DFT results

Crystal	Symmetry	Case	Method	Relative volume variation [%]
WC-type MoP	-	under 3 GPa pressure	DFT-PBEsol	-1.253
Ga4PBi2Sb	I-42m	at 0.5 GPa	DFT-PBEsol	-0.936
C5 Pb1 Si5 Sn1	P3m1, #156	under 2 GPa pressure	rev-vdW-DF2	-2.770
Br1 Hg2 N1	R3m, #160	under 4 GPa pressure	PBE+D3(BJ)	-7.463
Li2OsFeN6 (lithium osmium iron nitride)	R-3, #148	under 8 GPa pressure	DFT-PBE	-5.537
HfSnO4 (hafnium tin oxide)	P-4m2, #115	under 15 GPa pressure	DFT-PBEsol	-6.819
Mn-Co-Cu-Al compound Mn3CoCu2Al6	P4/mmm, #123	under 5 GPa pressure	DFT-PBEsol	-3.329
HfWVC3 (hafnium tungsten vanadium carbide)	P-3m1, #164	under 15 GPa pressure	DFT-PBE	-4.519
AgTaP2 (silver tantalum phosphide)	R-3m, #166	under 5 GPa pressure	DFT-PBEsol	-4.251
In2GaNAs2	P3m1	at 6 GPa	DFT-PBE	-8.607
HfSnSe4 (hafnium tin selenide)	P-3m1, #164	under 1.5 GPa pressure	PBE+D3(BJ)	-3.996
Rb2PbCdCl6 (rubidium lead cadmium chloride)	P4/mmm, #123	under 1.5 GPa pressure	DFT-PBEsol	-4.700
Y2InGaSe6 (yttrium indium gallium selenide)	P-6m2, #187	under 2 GPa pressure	DFT-PBEsol	-2.941
Janus SnSSe	-	under 2 GPa pressure	PBE+D3(BJ)	-5.361
Ba1 Ca1 Cl2 F2	R-3m, #166	under 2 GPa pressure	DFT-PBE	-6.641
HfN (hafnium nitride)	P63/mmc, #194	under 10 GPa pressure	DFT-PBEsol	-3.210
GaAl2Sb3	P3m1	at 1 GPa	DFT-PBEsol	-1.779
ZrVN2 (zirconium vanadium nitride)	R-3m, #166	under 6 GPa pressure	DFT (r2SCAN)	-2.047
B5 N6 Sc1	R32, #155	under 1 GPa pressure	PBE+D3(BJ)	-2.301
Mg2 O2 P1 Sc1	I4/mmm, #139	under 4 GPa pressure	DFT (r2SCAN)	-3.061
ferroelectric LiNbO3	-	under 3 GPa pressure	DFT-PBEsol	-2.439
BaSc2TiO6	R32	at 5 GPa	DFT-PBE	-4.463
Zr4In2BO	P-3m1	at 6 GPa	DFT-PBEsol	-4.557
LaNbSe4 (lanthanum niobium selenide)	P-4m2, #115	under 3 GPa pressure	DFT-PBEsol	-3.717
Ti-Co-Ga compound TiCoGa5	P4/mmm, #123	under 12 GPa pressure	DFT-PBE	-8.518
LaFeO3 (lanthanum iron oxide)	R-3c, #167	under 8 GPa pressure	DFT-PBEsol	-4.056
Pb2SnO4	P42/mbc	at 4 GPa	DFT-PBE	-6.844
Al1 As2 B3 N6	P3m1, #156	under 4 GPa pressure	r2SCAN+D3(BJ)	-6.639
Cl3 Cs2 I3 Pb2	P-4m2, #115	under 1.5 GPa pressure	DFT-PBE	-7.282
B2 C2 Cd3 Ge3	P-6m2, #187	under 4.5 GPa pressure	DFT (r2SCAN)	-4.236
La2RuAlO6 (lanthanum ruthenium aluminum oxide)	P4/mmm, #123	under 16 GPa pressure	DFT-PBEsol	-6.323
PbZnTe2 (lead zinc telluride)	P-6m2, #187	under 0.5 GPa pressure	PBE+D3(BJ)	-2.862